{"formula": "Ta2Nb2C3", "sg": "R-3m", "xc": "PBEsol", "remark": "doubtful: the cell is unstable against strain in DFT", "elastic stiffness c11 [GPa]": 495.3, "elastic stiffness c12 [GPa]": 210.8, "elastic stiffness c13 [GPa]": 157.8, "elastic stiffness c33 [GPa]": 504.1, "elastic stiffness c44 [GPa]": -126.5}
{"formula": "Ca2BiAs", "sg": "P4/mmm", "xc": "PET-OMat-S (machine-learned potential)", "elastic stiffness c11 [GPa]": 45.03, "elastic stiffness c12 [GPa]": 71.66, "elastic stiffness c13 [GPa]": 14.28, "elastic stiffness c33 [GPa]": 85.04, "elastic stiffness c44 [GPa]": 6.73}
{"formula": "Hg4Sr3ZnO8", "sg": "R-3m", "xc": "MACE-MPA-0+D3(BJ) (machine-learned potential)", "elastic stiffness c11 [GPa]": 74.92, "elastic stiffness c12 [GPa]": 34.73, "elastic stiffness c13 [GPa]": 50.80, "elastic stiffness c33 [GPa]": 203.0, "elastic stiffness c44 [GPa]": -0.78, "largest normal-mode wavenumber at the simulation cell's Brillouin-zone center [cm^-1]": 667.0}
{"formula": "RbNa2TaSe4", "sg": "I-42m", "xc": "PET-MAD-S 1.6 (machine-learned potential)", "elastic stiffness c11 [GPa]": 40.76, "elastic stiffness c12 [GPa]": 15.31, "elastic stiffness c13 [GPa]": 12.15, "elastic stiffness c33 [GPa]": 24.42, "elastic stiffness c44 [GPa]": 5.33}
{"formula": "Sr2RhGa6", "sg": "P-3m1", "xc": "PET-MAD-S 1.6 (machine-learned potential)", "elastic stiffness c11 [GPa]": 49.07, "elastic stiffness c12 [GPa]": 54.80, "elastic stiffness c13 [GPa]": 47.56, "elastic stiffness c33 [GPa]": 95.97, "elastic stiffness c44 [GPa]": 28.50}
{"formula": "TiPd7Cu4", "sg": "P-3m1", "xc": "MACE-MPA-0 (machine-learned potential)", "elastic stiffness c11 [GPa]": 231.0, "elastic stiffness c12 [GPa]": 122.0, "elastic stiffness c13 [GPa]": 80.74, "elastic stiffness c33 [GPa]": 271.5, "elastic stiffness c44 [GPa]": 29.99}
{"formula": "Ca2ScSbO6", "sg": "Fm-3m", "xc": "PET-MAD-S 1.6 (machine-learned potential)", "elastic stiffness c11 [GPa]": 328.7, "elastic stiffness c12 [GPa]": 73.61, "elastic stiffness c44 [GPa]": -50.45, "largest normal-mode wavenumber at the simulation cell's Brillouin-zone center [cm^-1]": 868.9}
{"formula": "TaPtAl", "sg": "F-43m", "xc": "EAM (force field)", "elastic stiffness c11 [GPa]": 57.04, "elastic stiffness c12 [GPa]": 98.28, "elastic stiffness c44 [GPa]": -52.91}
{"formula": "YNbSi", "sg": "P4/nmm", "xc": "PET-OMat-S (machine-learned potential)", "elastic stiffness c11 [GPa]": 107.1, "elastic stiffness c12 [GPa]": 111.9, "elastic stiffness c13 [GPa]": 64.87, "elastic stiffness c33 [GPa]": 160.1, "elastic stiffness c44 [GPa]": 56.30}
{"formula": "Mg4Pt2PdAu", "sg": "R-3m", "xc": "PET-OMat-S (machine-learned potential)", "elastic stiffness c11 [GPa]": 167.3, "elastic stiffness c12 [GPa]": 83.52, "elastic stiffness c13 [GPa]": 60.35, "elastic stiffness c33 [GPa]": 189.4, "elastic stiffness c44 [GPa]": 19.36}
{"formula": "Ba3P2O2Se6", "sg": "P-3m1", "xc": "MACE-MPA-0 (machine-learned potential)", "elastic stiffness c11 [GPa]": 28.41, "elastic stiffness c12 [GPa]": 27.96, "elastic stiffness c13 [GPa]": 22.66, "elastic stiffness c33 [GPa]": 72.22, "elastic stiffness c44 [GPa]": 11.89}
{"formula": "ordered Na0.5Li0.5CaInF6", "sg": "P3", "xc": "SevenNet-l3i5 (machine-learned potential)", "elastic stiffness c11 [GPa]": 93.03, "elastic stiffness c12 [GPa]": 91.48, "elastic stiffness c13 [GPa]": 55.79, "elastic stiffness c33 [GPa]": 105.7, "elastic stiffness c44 [GPa]": 30.03, "largest normal-mode wavenumber at the simulation cell's Brillouin-zone center [cm^-1]": 421.6}
{"formula": "Ti2NbAl3", "sg": "P-3m1", "xc": "SevenNet-l3i5 (machine-learned potential)", "elastic stiffness c11 [GPa]": 166.2, "elastic stiffness c12 [GPa]": 117.2, "elastic stiffness c13 [GPa]": 64.11, "elastic stiffness c33 [GPa]": 235.0, "elastic stiffness c44 [GPa]": 10.08}
{"formula": "K3WS4", "sg": "I-43m", "xc": "MACE-MPA-0 (machine-learned potential)", "elastic stiffness c11 [GPa]": 25.62, "elastic stiffness c12 [GPa]": 2.24, "elastic stiffness c44 [GPa]": -30.06}
{"formula": "CsCl-type PdMg", "sg": "Pm-3m", "xc": "EAM (force field)", "elastic stiffness c11 [GPa]": 93.05, "elastic stiffness c12 [GPa]": 102.1, "elastic stiffness c44 [GPa]": 72.28}
{"formula": "ordered Ba0.5Sr0.5SnN2", "sg": "I-4", "xc": "MACE-MPA-0 (machine-learned potential)", "elastic stiffness c11 [GPa]": 170.3, "elastic stiffness c12 [GPa]": 67.31, "elastic stiffness c13 [GPa]": 69.12, "elastic stiffness c33 [GPa]": 88.46, "elastic stiffness c44 [GPa]": 38.14}
{"formula": "Zr6AlO", "sg": "R-3", "xc": "SevenNet-0 (machine-learned potential)", "elastic stiffness c11 [GPa]": 89.64, "elastic stiffness c12 [GPa]": 58.81, "elastic stiffness c13 [GPa]": 44.74, "elastic stiffness c33 [GPa]": 111.6, "elastic stiffness c44 [GPa]": -21.07}
{"formula": "RbNaHgF6", "sg": "P312", "xc": "PET-MAD-S 1.6 (machine-learned potential)", "remark": "doubtful: the cell is unstable against strain in DFT", "elastic stiffness c11 [GPa]": 27.59, "elastic stiffness c12 [GPa]": 24.05, "elastic stiffness c13 [GPa]": 17.03, "elastic stiffness c33 [GPa]": 28.35, "elastic stiffness c44 [GPa]": 9.30}
{"formula": "Sb5Se8", "sg": "F-43m", "xc": "MACE-MPA-0 (machine-learned potential)", "elastic stiffness c11 [GPa]": 21.55, "elastic stiffness c12 [GPa]": 25.38, "elastic stiffness c44 [GPa]": 4.15}
{"formula": "V4Rh5", "sg": "I4/mmm", "xc": "PBEsol", "remark": "doubtful: the cell is unstable against strain in DFT", "elastic stiffness c11 [GPa]": 205.5, "elastic stiffness c12 [GPa]": 351.6, "elastic stiffness c13 [GPa]": 214.8, "elastic stiffness c33 [GPa]": 335.0, "elastic stiffness c44 [GPa]": 138.0}
{"formula": "Lu2GeTe", "sg": "I-42d", "xc": "PBEsol", "elastic stiffness c11 [GPa]": 41.27, "elastic stiffness c12 [GPa]": 46.10, "elastic stiffness c13 [GPa]": 42.98, "elastic stiffness c33 [GPa]": 55.30, "elastic stiffness c44 [GPa]": 2.57}
{"formula": "Fe5Pt", "sg": "R-3m", "xc": "MACE-MPA-0 (machine-learned potential)", "remark": "not the ground state; doubtful: it relaxed to a cell whose proportions differ from the given one's by over 8%", "elastic stiffness c11 [GPa]": 70.02, "elastic stiffness c12 [GPa]": 85.57, "elastic stiffness c13 [GPa]": 95.91, "elastic stiffness c33 [GPa]": 145.0, "elastic stiffness c44 [GPa]": 35.83}
{"formula": "HoOH", "sg": "F-43m", "xc": "PBEsol", "remark": "doubtful", "elastic stiffness c11 [GPa]": 200.2, "elastic stiffness c12 [GPa]": 37.04, "VRH Poisson's ratio": 0.170}
{"formula": "Cs2PdH2", "sg": "I4/mmm", "xc": "PBEsol", "elastic stiffness c11 [GPa]": 25.89, "elastic stiffness c12 [GPa]": 12.98, "elastic stiffness c13 [GPa]": 5.01, "elastic stiffness c33 [GPa]": 31.88, "elastic stiffness c44 [GPa]": -0.14, "isotropic shear modulus μ (Hill approximation) [GPa]": 4.05}
{"formula": "ScCrO4", "sg": "I41/amd", "xc": "MACE-MPA-0 (machine-learned potential)", "elastic stiffness c11 [GPa]": 102.5, "elastic stiffness c12 [GPa]": 181.3, "elastic stiffness c13 [GPa]": 98.28, "elastic stiffness c33 [GPa]": 281.7, "elastic stiffness c44 [GPa]": 6.24}
{"formula": "Cr3Pd", "sg": "Pm-3n", "xc": "SevenNet-l3i5 (machine-learned potential)", "elastic stiffness c11 [GPa]": 329.2, "elastic stiffness c12 [GPa]": 218.2, "elastic stiffness c44 [GPa]": -7.01}
{"formula": "AlO", "sg": "I4/mmm", "xc": "PBEsol", "elastic stiffness c11 [GPa]": 176.8, "elastic stiffness c12 [GPa]": 212.9, "elastic stiffness c13 [GPa]": 62.59, "elastic stiffness c33 [GPa]": 205.6, "elastic stiffness c44 [GPa]": 45.09}
{"formula": "Fe5Co4Ni", "sg": "P4/m", "xc": "SevenNet-0 (machine-learned potential)", "remark": "doubtful: it relaxed to a cell whose proportions differ from the given one's by over 8%", "elastic stiffness c11 [GPa]": 153.1, "elastic stiffness c12 [GPa]": 56.67, "elastic stiffness c13 [GPa]": 82.86, "elastic stiffness c33 [GPa]": 120.0, "elastic stiffness c44 [GPa]": 65.51}
{"formula": "Ge", "sg": "R-3m", "xc": "PBEsol", "elastic stiffness c11 [GPa]": 114.2, "elastic stiffness c12 [GPa]": 40.43, "elastic stiffness c13 [GPa]": 75.89, "elastic stiffness c33 [GPa]": 81.51, "elastic stiffness c44 [GPa]": 12.73}
{"formula": "HfPtGe", "sg": "P-62m", "xc": "PBEsol", "remark": "doubtful: the cell is unstable against strain in DFT", "elastic stiffness c11 [GPa]": 101.3, "elastic stiffness c12 [GPa]": 314.1, "elastic stiffness c13 [GPa]": 150.1, "elastic stiffness c33 [GPa]": 262.3, "elastic stiffness c44 [GPa]": 95.14}
{"formula": "PbTe3", "sg": "P4/nmm", "xc": "PET-OMAD-S (machine-learned potential)", "elastic stiffness c11 [GPa]": 60.60, "elastic stiffness c12 [GPa]": 52.65, "elastic stiffness c13 [GPa]": 25.49, "elastic stiffness c33 [GPa]": 78.94, "elastic stiffness c44 [GPa]": -0.02}
{"formula": "Zr2Pd3NiAl2", "sg": "P3m1", "xc": "EAM (force field)", "elastic stiffness c11 [GPa]": 124.4, "elastic stiffness c12 [GPa]": 124.9, "elastic stiffness c13 [GPa]": 94.11, "elastic stiffness c33 [GPa]": 201.9, "elastic stiffness c44 [GPa]": 24.36}